DFT results

Task: estimate the r2SCAN result for GdZr2B6 (P63/mmc).
Answer: maximum atomic magnetic moment μ_max 6.95 μB, μ_0M_s 0.83 T, magnitude of the spin polarisation P at the Fermi energy 1 % and energy change from FM to the most stable non-FM ordering 1 meV per magnetic atom

Task: estimate the r2SCAN result for Pr2CoAlO6 (P2/c) (remark: 4f levels left out).
Answer: theoretical minimum vertical gap between the valence and conduction bands 1.06 eV

Q: What does r²SCAN+rVV10 give for Mg3I2Cl4 (C2/m)?
A: The density is 3.18 g/cm3, the decomposition energy (negative if stable) is 21 meV/atom and the cohesive energy is 3.38 eV per atom.

Q: What does RPBE give for K2AgF6 (C2/m) (compare: mixture)?
A: The volume V from the Hammer–Hansen–Nørskov functional (RPBE) is 21.43 Å³/atom, the E_form (GGA-RPBE) is -1.771 eV per atom and the RPBE max. site moment is 0.33 μB.

Q: What does r2SCAN give for Sc3ReAu2 (P-3m1)?
A: The heat of formation is -0.55 eV per atom.

Task: estimate the r2SCAN result for Sr2NiIr3 (P63/mmc).
Answer: theoretical band gap 0.00 eV

Q: What does r2SCAN give for NaAuCl2 (I4/mcm)?
A: The density is 4.86 g/cm3, the decomposition energy (negative if stable) is 128 meV/atom and the cohesive energy is 2.85 eV per atom.

Task: estimate the r2SCAN result for TaVW2 (Fm-3m).
Answer: density 15.89 g/cm3, cohesive energy 7.18 eV per atom and electronic density of states at the Fermi level N(EF) 0.81 per eV per atom

Q: What does GW (G₀W₀@r²SCAN) give for NaOCN (R3m) (start: r²SCAN)?
A: The theoretical band gap is 8.25 eV.

Q: What does r2SCAN give for LaPtAl3 (I4mm)?
A: The V/N is 20.4 Å³/atom.

Task: estimate the spin-polarised G₀W₀@r²SCAN (with PBEsol+U's spin-orbit coupling added) result for LiMnCrO4 (Imma) (start: r²SCAN).
Answer: r2SCAN+G0W0 band gap with SOC 2.09 eV, splitting between majority- and minority-spin CBMs in r²SCAN-based G0W0 with spin-orbit interaction 0.00 eV and energy of the lowest unoccupied d level above the conduction band minimum (G0W0 on r2SCAN, with SOC) 0.00 eV

Q: What does r2SCAN give for Sc2PdPt2 (Ama2)?
A: The heat of formation is -1.13 eV per atom.